Calculated properties

Within WC, a (100) slab of ordered GaAs0.2Sb0.8 (space group Imm2) (4.3-Å-thick slab) (remark: doubtful: it includes the strain energy of another functional's geometry) is found to have a surface energy of 0.48 J/m².

Within DFT (PBE), a (010) slab of Sn2Sb2Se5 (space group Cm) (8.9-Å-thick slab) is found to have a surface energy of 0.18 J/m².

Within DFT (PBE), a (001) slab of MoW2Si6 (space group C222) (6.6-Å-thick slab) is found to have a surface energy of 2.06 J/m².

A (11-20) slab of MoSiC2 (space group P3m1) (7.8-Å-thick slab) was studied in vdW-DF (remark: doubtful: it includes the strain energy of another functional's geometry), where its surface energy equals 1.96 J/m².